Computed values

Q: What does r2SCAN+U give for Ag5Cr2F12 (C2/m)?
A: The isochoric specific heat at 298 K is 0.475 J/(g K).

Q: What does r2SCAN+rVV10 give for CrPSeS3 (C2/m) (at 600 K)?
A: The cubic forces at classical thermal displacements percent of harmonic is 22, the four phonon percent of heat carrying phonons scattering is 11 and the tunnelling percent of conductivity is 4.

Task: estimate the HSE06 + spin-orbit coupling result for electrons in pyrochlore bismuth pyrotitanate.
Answer: Seebeck coefficient at 900 K (doping 1e+18 per cm³) -777 μV/K, Seebeck coefficient at 900 K (doping 1e+19 per cm³) -579 μV/K, Seebeck coefficient at 900 K (doping 1e+20 per cm³) -381 μV/K and Seebeck coefficient at 900 K (doping 1e+21 per cm³) -188 μV/K

Q: What does r2SCAN+rVV10 give for KSn(C2O4)F (P21/c)?
A: The rms displacement along one axis at 298 K (K) is 0.147 Å, the rms displacement along one axis at 298 K (Sn) is 0.136 Å, the rms displacement along one axis at 298 K (C) is 0.128 Å, the rms displacement along one axis at 298 K (O) is 0.155 Å and the rms displacement along one axis at 298 K (F) is 0.160 Å.

Q: What does r²SCAN give for LaMg2Ni (Cmcm)?
A: The rms displacement at 298 K (La, a) is 0.118 Å, the rms displacement at 298 K (La, b) is 0.104 Å, the rms displacement at 298 K (La, c) is 0.108 Å, the rms displacement at 298 K (Mg, a) is 0.113 Å, the rms displacement at 298 K (Mg, b) is 0.106 Å and the rms displacement at 298 K (Mg, c) is 0.108 Å.

Task: estimate the HSE06 + spin-orbit coupling result for electrons in Sc2SiO4(CO3) (P-1).
Answer: Seebeck coefficient at 300 K (doping 1e+18 per cm³) -716 μV/K, Seebeck coefficient at 300 K (doping 1e+19 per cm³) -518 μV/K, Seebeck coefficient at 300 K (doping 1e+20 per cm³) -320 μV/K and Seebeck coefficient at 300 K (doping 1e+21 per cm³) -127 μV/K

Task: estimate the r²SCAN result for MgRu6P4 (P-6m2).
Answer: resistivity at 300 K (a) 55 μΩ cm and resistivity at 300 K (c) 32 μΩ cm

Task: estimate the r2SCAN+rVV10 result for BaCa2SbP (P4mm).
Answer: rms displacement at 298 K (P, c) 0.130 Å and rms displacement at 298 K (P, perpendicular to c) 0.105 Å

Q: What does r2SCAN + spin-orbit coupling give for holes in BiTeO4 (C2)?
A: The Seebeck coefficient at 600 K (doping 1e+18 per cm³) is 732 μV/K, the Seebeck coefficient at 600 K (doping 1e+19 per cm³) is 533 μV/K, the Seebeck coefficient at 600 K (doping 1e+20 per cm³) is 336 μV/K and the Seebeck coefficient at 600 K (doping 1e+21 per cm³) is 145 μV/K.

Q: What does r²SCAN give for Sr4PtTi3O12 (P4/m)?
A: The mean on site force constant (Sr) is 102 N/m, the mean on site force constant (Pt) is 677 N/m, the mean on site force constant (Ti) is 315 N/m and the mean on site force constant (O) is 191 N/m.

Q: What does r²SCAN give for SrAg2O3 (Pmmn) (remark: has imaginary modes; may be too low, without LO-TO splitting)?
A: The highest phonon frequency is 518 cm-1.

Task: estimate the r²SCAN result for Ba2Ag2TeSeF2 (P4mm) (remark: signs depend on the cell's orientation).
Answer: Pockels coefficient (r13) -1.29 pm/V, Pockels coefficient (r51) -0.61 pm/V and Pockels coefficient (r33) 0.23 pm/V

Q: What does r²SCAN give for Ga4SiO8 (C2/m) (at 300 K)?
A: The cubic forces at classical thermal displacements percent of harmonic is 13, the four phonon percent of heat carrying phonons scattering is 6 and the tunnelling percent of conductivity is 4.

Q: What does r²SCAN give for KNb3O8 (Cmcm) (at 600 K)?
A: The median speed (heat carriers along the best direction) is 2.5 km/s and the median lifetime (heat carriers along the best direction) is 0.77 ps.

Task: estimate the r2SCAN+U result for CrVO4-type vanadium(III) orthophosphate (evaluated at temperature T = 600 K).
Answer: frequency below which heat is carried in 100 nm grains (50%) 131 cm-1 and frequency below which heat is carried in 100 nm grains (90%) 312 cm-1

Q: What does r²SCAN give for BaCdAs2O7 (P-1)?
A: The rms displacement along one axis at 0 K (Ba) is 0.039 Å, the rms displacement along one axis at 0 K (Cd) is 0.041 Å, the rms displacement along one axis at 0 K (As) is 0.037 Å and the rms displacement along one axis at 0 K (O) is 0.062 Å.